Ti3IrN (Cmcm) by r²SCAN => elastic constant C11 413 GPa, elastic constant C12 141 GPa, elastic constant C13 103 GPa, elastic constant C22 336 GPa, elastic constant C23 169 GPa, elastic constant C33 379 GPa
La3NiPd2Sn3 (P-62m) by r²SCAN => elastic constant C11 136 GPa, elastic constant C12 51.1 GPa, elastic constant C13 67.7 GPa, elastic constant C33 141 GPa, elastic constant C44 47.6 GPa
La8Au2Ga (C2/m) by r²SCAN => elastic constant C46 -0.7 GPa
orthorhombic URe2 by r²SCAN => elastic constant C11 315 GPa, elastic constant C12 180 GPa, elastic constant C13 177 GPa, elastic constant C22 282 GPa, elastic constant C23 159 GPa, elastic constant C33 191 GPa
SrMg4Ir (Pmma) by r²SCAN => elastic constant C11 58.9 GPa, elastic constant C12 33.8 GPa, elastic constant C13 24.5 GPa, elastic constant C22 80.2 GPa, elastic constant C23 27.6 GPa, elastic constant C33 60.8 GPa
La2RhAgZn4 (Amm2) by r²SCAN (remark: elastically unstable) => elastic constant C11 89.5 GPa, elastic constant C12 77.0 GPa, elastic constant C13 40.2 GPa, elastic constant C22 119 GPa, elastic constant C23 59.3 GPa, elastic constant C33 128 GPa
SrIn2Se4 (I422) by r2SCAN+rVV10 => elastic constant C11 49.7 GPa, elastic constant C12 21.7 GPa, elastic constant C13 17.4 GPa, elastic constant C33 95.7 GPa, elastic constant C44 18.1 GPa, elastic constant C66 17.8 GPa
Ca3Fe2Ge4 (C2/m) by r²SCAN => elastic constant C44 38.7 GPa, elastic constant C55 38.3 GPa, elastic constant C66 52.4 GPa, elastic constant C15 13.5 GPa, elastic constant C25 -4.0 GPa, elastic constant C35 -7.3 GPa